Computed values

Within transition-state theory on optB88-vdW//r2SCAN+rVV10, the reaction [C2H3O2]* + Ru(tmm)(CO)3 → [C2H3O2]Ru(tmm)(CO)2* + CO (Ru(tmm)(CO)3 = tricarbonyl(trimethylenemethane)ruthenium) at a full inhibitor layer of acetic acid (bound by AcOH → C2H3O2* + H*; 3.2 per nm²), less one molecule per cell, on bare TiSi<sub>2</sub> (C54) (001) (1.57 nm² supercell, gas pressure 10 Pa) (remark: not checked against measurements; an unconfirmed saddle; its electronic state is in doubt; the slab has a lower form; with estimated vibrations) is found to have a k<sub>B</sub> T² d ln k/dT for the reaction from the adsorbed state at 250 °C of 1.19 eV and a log10 of the rate constant from the adsorbed state in s⁻¹ at 250 °C of 1.7.
Within HSE06 on r2SCAN+rVV10 geometries, cubic (zinc blende) Al<sub>0.67</sub>Sc<sub>0.33</sub>N with 6.25 cation% substitutional Ca and compensating N vacancies (2.08% of N sites) (stress-free, Al<sub>29</sub>Sc<sub>16</sub>Ca<sub>3</sub>N<sub>47</sub> SQS supercell, one configuration) (remark: not checked against measurements) is found to have an energy difference from the wurtzite phase, E − E<sub>wurtzite</sub> of 140.4 meV per formula unit.
An O atom (bonded to 3 In and 1 Zn; 3.91 Å from the defect) at interstitial H (charge -1; as H on metal; nearest metals In at 1.8 Å, Ga at 2.0 Å, Ga at 2.6 Å, Zn at 2.8 Å and In at 3.4 Å) in amorphous In-Ga-Zn oxide (In:Ga:Zn = 5:1:3) was studied in LAK on r2SCAN geometries (remark: such values missed their lab check; a learned potential made the glass; usually not the lowest form at this charge), where its ¹⁷O NMR quadrupolar coupling parameter C_Q equals 2.69 MHz.
orthorhombic divanadium phosphide (V<sub>2</sub>P) (Pnma) (geometry optimized at the r²SCAN level, axis convention b < a < c) was studied in LAK + Boltzmann transport with a constant mean free path (remark: the same calculation in r2SCAN missed its lab check), where its Hall carrier concentration n<sub>H</sub> at 295 K (from the magnitude of the mean R<sub>H</sub>) equals 4.39 ×10²² cm⁻³ and its Hall mobility per nanometre of carrier mean free path (T = 295 K) equals 1.15 cm2/V·s.
Within rev-vdW-DF2, adsorbed Al(CH<sub>3</sub>) on the Al/Co-terminated (110) surface of CoAl (simulation cell of 0.91 nm² in the surface plane) (remark: not checked against measurements; the program warned about an electronic state) is found to have a mean energy of formation per adsorbate from Al(s), CH<sub>4</sub>(g) and H<sub>2</sub>(g) at 5.5 per nm² of -1.00 eV.
substitutional O on the Se site in freestanding 1T-SnSe<sub>2</sub> monolayer was studied in r2SCAN+rVV10 + SOC (remark: such values missed their lab check), where its ε(2+/0) − E<sub>v</sub> equals -0.54 eV, its E<sub>c</sub> − ε(2+/0) equals 1.62 eV and its (+2/0) charge transition level relative to the vacuum level equals -6.84 eV.
Within r2SCAN meta-GGA, an O atom (bonded to 3 In and 1 Zn; 3.77 Å from the defect) at an O vacancy (charge 0; the missing O was bonded to 2 In, 1 Ga and 1 Zn; nearest metals Ga at 1.3 Å, In at 2.0 Å, In at 2.4 Å, Zn at 2.5 Å and In at 3.5 Å) in amorphous mixed oxide of indium, gallium and zinc in the atomic proportions 4:1:1 (remark: not checked against measurements; a learned potential made the glass; with the core hole its sign may differ) is found to have an O 1s BE shift (initial state only) vs. mean O BE of the defect-free film of 0.17 eV and an initial-state contribution to the O 1s binding energy shift, referenced to the same atom with no defect present of 0.29 eV.
A surface Ni atom (bonded to 4 Si, and to Ge of the adsorbate; 0.1 Å above the adsorbate-free surface's top heavy atom) beside reacted GeCl4 (split into Cl3Ge (on Ni and Si) and Cl (on Si)) on bare NiSi(010), in the setting Pnma, whose b is the shortest axis (coverage 0.89 per nm²) was studied in r2SCAN+rVV10 (remark: the thin slab distorts; the surface is metastable, as it has a lower form; other products may be lower), where its minimum bond distance r<sub>min</sub>(Ni–Si) equals 2.27 Å, its length of the longest nickel–silicon bond equals 2.40 Å and its Ni–Ge(ads) bond length equals 2.27 Å.
the aqueous cleavage of the Si-O bond of SiF3-OB(OH)2 (a cluster model of borosilicate glass) by HF (3 further explicit waters, etchant at 1 mol/L, associative path) was studied in DLPNO-CCSD(T)/CBS//B3LYP-D4 plus ωB97M-V/SMD solvation (remark: this method missed its lab check), where its Gibbs free energy of the fourth transition state (Si-O bond cleavage) relative to the separated reactants at 25 °C equals 15.9 kJ/mol and its Gibbs free energy of the product complex relative to the separated reactants at 25 °C equals -5.7 kJ/mol.
Within r2SCAN meta-GGA, an In atom (bonded to 6 O at 2.06 to 2.30 Å) in amorphous InGaZnO4 (cooled at 270 K/ps) (defect-free, quenched sample 2) (remark: such values missed their lab check, which had only other elements; a learned potential made the glass) is found to have an indium-115 quadrupolar coupling C_Q of 181 MHz and an EFG tensor asymmetry of 0.74.
Al6/Ag(111) (lowest-energy 3D or upright configuration) was studied in r2SCAN+rVV10, where its smallest Al-Al separation within the cluster equals 2.60 Å, its distance to the nearest surface Ag atom equals 2.51 Å, its net Bader charge of the cluster equals 2.83 e, its μ<sub>spin</sub>(cluster), Hirshfeld equals 0.0 μ_B and its adhesion energy relative to the free cluster frozen in its supported geometry (positive = bound) equals 8.74 eV.
One CH4 molecule in low-density amorphous SiO<sub>2</sub> (transition state with closest guest–host pair H···O at 2.42 Å, in one cell's bottleneck, bounded by a ring of 10 Si plus 10 O and centred 2.79 Å from the nearest atom of the glass without the guest) was studied in r2SCAN+rVV10 (remark: the glass is a bond-switching model), where its 7th highest harmonic frequency of the guest (host atoms fixed) equals 1320 cm-1, its 8th highest harmonic frequency of the guest (host atoms fixed) equals 1320 cm-1, its 9th highest harmonic frequency of the guest (host atoms fixed) equals 1310 cm-1, its 10th highest harmonic frequency of the guest (host atoms fixed) equals 260 cm-1, its 11th highest harmonic frequency of the guest (host atoms fixed) equals 250 cm-1 and its 12th highest harmonic frequency of the guest (host atoms fixed) equals 210 cm-1.